[the RPA on a reaction (on r2SCAN's orbitals)] YCu4Al8 (I4/mmm), reaction: uptake_F2: RPA energy release (−ΔE) for the F2 uptake reaction = 10.46 eV per molecule